Crystal, Functional, Remark, Activation barrier from the adsorbed reactant [eV]
decomposition of adsorbed CCHCHCHCO to adsorbed CHCHCHC and adsorbed CO on the Ni(111) surface, rev-vdW-DF2, this method missed its lab check, 0.47